{"compound": "bimolecular gas-phase exchange AlCl3 + AlH3 → AlHCl2 + AlH2Cl", "method": "r2SCAN-D4//ωB97X-D3(BJ)", "remark": "not checked against measurements", "reaction enthalpy at 298 K [kJ/mol]": -17.9}
{"compound": "silanol-terminated SiO2(101) in the α-cristobalite structure, αOH = 4.9 OH/nm² (single silanols only)", "system": "reaction O-AlMeCl* + NH3 → O-AlCl(NH2)* + CH4 (co-reactant's ligand exchange; following O-H* + AlMe2Cl → O-AlMeCl* + CH4; the grafted Al is bonded to one O and one OH of the surface), 1.63 nm² cell", "method": "ωB97M-V//r2SCAN+rVV10 with a CCSD(T) cluster correction", "remark": "not checked against measurements", "adsorption energy before reaction (negative if bound) [eV]": -1.20, "reaction energy (from the separated reactants to the separated products) [eV]": -0.84, "reaction energy (from the separated reactants to the adsorbed products, before desorption) [eV]": -1.02, "desorption energy of the gaseous product [eV]": 0.17}
{"compound": "wurtzite GaN with Be on 8.33% of the cation sites and Zr on 8.33% of the cation sites", "system": "stress-free, one quasi-random Ga40Be4Zr4N48 cell", "method": "r2SCAN+rVV10", "mean Bader charge of Ga [e]": 1.65, "mean Bader charge of Be [e]": 1.73, "mean Bader charge of Zr [e]": 2.29, "mean Bader charge of N [e]": -1.71}
{"compound": "P at the Σ13 (431) symmetric tilt boundary with a [-111] tilt axis in bcc molybdenum", "system": "substituting for Mo, 3.95 solute atoms per nm²", "method": "LAK + Landauer transport", "remark": "the same calculation in r2SCAN missed its lab check on pure metals' clean boundaries; the solute changed the boundary's structure; may not be converged", "specific resistance added to the clean boundary's [fΩ m²]": 0.158, "specific resistance [fΩ m²]": 1.02, "mean electron reflection probability [%]": 53.7, "Landauer conductance per area [×10¹⁵ S/m²]": 0.5265}